DFT results

Calculations on arsenic at the selenium position in CdZn<sub>3</sub>S<sub>3</sub>Se [Pmm2] (substitution level 1/4) with HSE06 hybrid DFT yield a calculated largest E<sub>g</sub> near the Fermi energy of 1.874 eV and a calculated electronic gap between occupied and empty levels of 0.000 eV.
With r2SCAN meta-GGA, we obtain for sulfur at the oxygen position (site 2 of 3) in Sr<sub>2</sub>Cu<sub>3</sub>O<sub>5</sub> [Cmmm] (substitution level 1/20) an a of 3.966 angstrom, a b-axis lattice constant of 19.53 angstrom, a length of lattice vector c of 3.489 angstrom, an average bond length at the dopant site (3 nearest neighbors) of 2.095 angstrom and a change in average atomic volume of 2.793 %.
With rMS-RPBEl, we obtain for RuNi2Al3 [P4/mmm] (remark: doubtful: it includes the strain energy of another functional's geometry) a ΔE<sub>f</sub> of -0.71 eV atom⁻¹.
Calculations on the (110) surface of PrCrO4 [I41/amd] (10.2 Å film) with DFT (PBEsol) yield an average nearest-neighbor distance ⟨d<sub>NN</sub>⟩ of 1.801 angstrom, a film thickness (nucleus to nucleus) of 9.555 angstrom and a shortest interatomic distance of 1.667 angstrom.
With revM11, we obtain for PtS<sub>2</sub>O<sub>8</sub> [C2/m] a calculated largest E<sub>g</sub> near the Fermi energy of 9.528 eV and a calculated electronic gap between occupied and empty levels of 9.528 eV.
With optPBE-vdW, we obtain for antimony at the sulfur position in MnS [Cmc2<sub>1</sub>] (substitution level 1/16) (remark: doubtful: it includes the strain energy of another functional's geometry) an energy of substitution of 3.50 eV.
With DFT (PBEsol), we obtain for Sn substituting for In (site 4 of 5) in In5Ga2PSb6 [R3m] (20% Sn) a calculated electronic gap between occupied and empty levels of 0.000 eV.
Calculations on Si substituting for Al (site 2 of 4) in GaAl7P8 [P-42m] (1 in 14) with r2SCAN meta-GGA yield an a of 5.489 angstrom, a length of lattice vector c of 10.79 angstrom, an average bond length at the dopant site (4 nearest neighbors) of 2.292 angstrom and a change in average atomic volume of -0.988 %.
With MACE-MPA-0 (machine-learned potential), we obtain for niobium at the antimony position in SnSb<sub>2</sub>Te<sub>4</sub> [R-3m] (substitution level 1/8) (remark: doubtful: it includes the strain energy of another functional's geometry) an energy of substitution of 0.19 eV.
Calculations on Bi<sub>3</sub>PS<sub>3</sub> [P2<sub>1</sub>/m] with DFT (PBEsol) yield an a of 7.975 angstrom, a b-axis lattice constant of 4.071 angstrom, a length of lattice vector c of 11.28 angstrom, a density of 6.946 g/cm3, an average nearest-neighbor distance ⟨d<sub>NN</sub>⟩ of 2.697 angstrom and an interaxial angle β in the conventional cell of 99.99 °.
Calculations on a (100)-oriented surface of ZrIn<sub>2</sub>Ga [I4/mmm] (t<sub>film</sub> = 8.2 Å) with r2SCAN meta-GGA yield a specific surface energy of 1.35 J m⁻².
With r2SCAN+D3(BJ), we obtain for a neutral zinc vacancy in V<sub>2</sub>ZnN [R-3m] (28-atom supercell) a DOS near E<sub>F</sub> (about ±0.4 eV) of 0.616 states/eV per atom.